Simulation summary

At the r2SCAN+rVV10 level, ZnBeTe2 (space group Pmn2_1, no. 31) (at 300 kelvin) shows a frequency ω at which the normalized cumulative κ_L reaches 50% of 40 cm^-1 and a frequency ω at which the normalized cumulative κ_L reaches 90% of 100 cm^-1. According to DFT (r2SCAN), Ti2ZnN (space group P6_3/mmc, no. 194) (at 300 kelvin) has a frequency ω at which the normalized cumulative κ_L reaches 50% of 88 cm^-1 and a frequency ω at which the normalized cumulative κ_L reaches 90% of 232 cm^-1. At the DFT (r2SCAN) level, RbBiO2 (space group C2/c, no. 15) (at 300 kelvin) shows a frequency ω at which the normalized cumulative κ_L reaches 50% of 29 cm^-1 and a frequency ω at which the normalized cumulative κ_L reaches 90% of 280 cm^-1. At the DFT (r2SCAN) level, Y2BiIrO8 (space group Cmmm, no. 65) (at 600 kelvin) shows a frequency ω at which the normalized cumulative κ_L reaches 50% of 67 cm^-1 and a frequency ω at which the normalized cumulative κ_L reaches 90% of 177 cm^-1.